Computed values

We ran r2SCAN meta-GGA on GaCuRhMg [Pmmm] and found that its hyperbolic spectral bandwidth Δ(ħω) is 0.11 eV and its average interband dielectric loss factor ε″ over the 800–2500 nm band is 20.